- In9Ni2K [P6/mmm, no. 191]: DFT (r2SCAN) magnitude of e²qQ/h at the Ni site 4.40 MHz, Ni NQR frequency ν_NQR (highest line) 2.20 MHz
- CrCs2H4F10 [P2_1/c, no. 14]: r2SCAN+U magnitude of e²qQ/h at the Cr site 37.1 MHz, Cr NQR frequency ν_NQR (highest line) 19.0 MHz
- Zn2SrBaO2Se2 [P3m1, no. 156]: DFT (r2SCAN) magnitude of e²qQ/h at the Sr site 72.3 MHz, Sr NQR frequency ν_NQR (highest line) 12.1 MHz
- V5CuK4O15Cl [P4, no. 75]: r2SCAN+U magnitude of e²qQ/h at the Cu site 114 MHz, Cu NQR frequency ν_NQR (highest line) 57.0 MHz, zz component of the Cl electric-field-gradient tensor in its principal axis system 4.64 ×10²¹ V/m², Cl-site field-gradient asymmetry parameter 0.00, magnitude of e²qQ/h at the Cl site 9.16 MHz, Cl NQR frequency ν_NQR (highest line) 4.58 MHz
- Rh12BaB6 [R-3m, no. 166]: DFT (r2SCAN) magnitude of e²qQ/h at the B site 0.528 MHz, B NQR frequency ν_NQR (highest line) 0.284 MHz
- AlSc2YO [P4/mmm, no. 123]: DFT (r2SCAN) magnitude of e²qQ/h at the O site 0.312 MHz, O NQR frequency ν_NQR (highest line) 0.094 MHz
- C14H20BClFeOSn [P-1, no. 2]: r2SCAN+rVV10 magnitude of e²qQ/h at the B site 3.71 MHz, B NQR frequency ν_NQR (highest line) 1.95 MHz, zz component of the O electric-field-gradient tensor in its principal axis system 14.0 ×10²¹ V/m², O-site field-gradient asymmetry parameter 0.27, magnitude of e²qQ/h at the O site 8.67 MHz, O NQR frequency ν_NQR (highest line) 2.56 MHz
- pyrochlore NaSbO3: DFT (r2SCAN) magnitude of e²qQ/h at the Sb site 10.9 MHz, Sb NQR frequency ν_NQR (highest line) 3.26 MHz, zz component of the O electric-field-gradient tensor in its principal axis system 10.0 ×10²¹ V/m², O-site field-gradient asymmetry parameter 0.85, magnitude of e²qQ/h at the O site 6.20 MHz, O NQR frequency ν_NQR (highest line) 1.68 MHz
- AlAu5Mg2 [Pbam, no. 55]: DFT (r2SCAN) magnitude of e²qQ/h at the Al site 3.80 MHz, Al NQR frequency ν_NQR (highest line) 1.06 MHz
- CuSrBaSi3 [Fmmm, no. 69]: DFT (r2SCAN) magnitude of e²qQ/h at the Sr site 13.2 MHz, Sr NQR frequency ν_NQR (highest line) 2.20 MHz, zz component of the Cu electric-field-gradient tensor in its principal axis system 7.00 ×10²¹ V/m², Cu-site field-gradient asymmetry parameter 0.09, magnitude of e²qQ/h at the Cu site 37.3 MHz, Cu NQR frequency ν_NQR (highest line) 18.7 MHz
- AlMgLa3Te7 [P6_3, no. 173]: r2SCAN+rVV10 magnitude of e²qQ/h at the Mg site 0.295 MHz, Mg NQR frequency ν_NQR (highest line) 0.089 MHz, zz component of the Al electric-field-gradient tensor in its principal axis system 0.33 ×10²¹ V/m², Al-site field-gradient asymmetry parameter 0.00, magnitude of e²qQ/h at the Al site 1.18 MHz, Al NQR frequency ν_NQR (highest line) 0.354 MHz
- CaBa4F10 [I4/m, no. 87]: DFT (r2SCAN) magnitude of e²qQ/h at the Ca site 0.043 MHz, Ca NQR frequency ν_NQR (highest line) 0.009 MHz